DFT results

crystal & symmetry & system & theory & surface energy [J/m²] \\
\hline
wolframite-type GaTaO4 (11-1) surface & - & - & r²SCAN & 1.04 \\
Mg13Ir3 (10-11) surface & R-3c, rhombohedral & - & r²SCAN & 1.06 \\
Y2Zr3Si4 (100) surface & P41212, tetragonal & - & r²SCAN & 1.77 \\
Hf2Pt3Zn & P4mm & (110) surface & r²SCAN & 1.51 \\
Tb(CN2)F (010) surface & Cmcm, orthorhombic & - & r²SCAN & 0.63 \\
Li8SrAl4 (112) surface & I4/mmm, tetragonal & - & r²SCAN & 0.74 \\
In3GaSb4 (100) surface & P-43m, cubic & - & r²SCAN+rVV10 & 0.51 \\
Sr-hardystonite (Sr2ZnSi2O7) & - & (102) surface & r²SCAN & 1.09 \\